| crystal | functional | metal–substrate distance [Å] |
|---|---|---|
| TiO<sub>2</sub> (001) (anatase structure) with a Co (0001) overlayer | r²SCAN+rVV10 | 1.78 |
| CaO (110) (rock salt structure) with a W (110) overlayer | r²SCAN+rVV10 | 2.28 |
| Al-ended LiAlO<sub>2</sub> (101) (γ-LiAlO2 structure) with a Rh (111) overlayer | r²SCAN+rVV10 | 1.70 |
| LiGaO<sub>2</sub> (100) (β-NaFeO2 structure) with a Co (0001) overlayer | r²SCAN+rVV10 | 1.86 |
| TaN (001) (rock salt structure) with an Ag (001) overlayer | r²SCAN+rVV10 | 2.44 |
| Li<sub>2</sub>CO<sub>3</sub> (001) (zabuyelite structure) with a Pt (111) overlayer | r²SCAN+rVV10 | 2.69 |
| Al<sub>2</sub>O<sub>3</sub> (01−12) (corundum structure) with a Rh (001) overlayer | r²SCAN+rVV10 | 1.99 |
| LaAlO<sub>3</sub> (11−20) (rhombohedral perovskite structure) with a Ga (010) overlayer | r²SCAN+rVV10 | 1.81 |